{"compound": "Rb2SiF6", "space_group": "P-3m1", "system": "no spin", "method": "DFT-r2SCAN", "compression modulus [GPa]": 31}